Calculated properties

LiCuS (space group F-43m), under 8 GPa by PBEsol+U -> lowest optical phonon frequency at Γ (imaginary shown as negative) 226.6 cm^-1, ε∞ (isotropic average) 6.423
FeCoMnNi (space group Pmmm) by PET-OMat-S (machine-learned potential) -> lowest optical phonon frequency at Γ (imaginary shown as negative) 194.1 cm^-1
WRu2Co (space group P4/mmm) by MACE-MPA-0 (machine-learned potential) -> lowest optical phonon frequency at Γ (imaginary shown as negative) 123.8 cm^-1
ordered HfSn0.5Si0.5O4 (space group Cmm2) by DFT (PBE) -> lowest optical phonon frequency at Γ (imaginary shown as negative) 83.28 cm^-1, ε∞ (isotropic average) 4.490, directionally averaged long-wavelength refractive index 2.119
ZrAl (space group P4/mmm) by DFT (PBE) -> lowest optical phonon frequency at Γ (imaginary shown as negative) 230.4 cm^-1
ordered Mg0.5Zn0.5O (space group R3m), (0001) plane strained biaxially by +2.4% by DFT (PBEsol) -> lowest optical phonon frequency at Γ (imaginary shown as negative) 124.6 cm^-1, ε∞ (isotropic average) 3.959
PbAlSiH (space group P3m1) by rVV10 -> lowest optical phonon frequency at Γ (imaginary shown as negative) -53.28 cm^-1
CaAuAs (space group P63/mmc) by DFT (r2SCAN) -> lowest optical phonon frequency at Γ (imaginary shown as negative) 26.29 cm^-1
CoNiSi4 (space group P4/mmm), under 6 GPa by DFT-LDA -> lowest optical phonon frequency at Γ (imaginary shown as negative) 195.4 cm^-1
ordered CaCd0.5Zn0.5Se2 (space group P4/mmm) by SevenNet-l3i5 (machine-learned potential) -> lowest optical phonon frequency at Γ (imaginary shown as negative) -124.2 cm^-1
NbPF (space group P-6m2) by PBE+D3(BJ) -> lowest optical phonon frequency at Γ (imaginary shown as negative) 20.42 cm^-1
Ag2PdO2 (space group Immm), under 4 GPa by DFT (r2SCAN) -> lowest optical phonon frequency at Γ (imaginary shown as negative) 36.63 cm^-1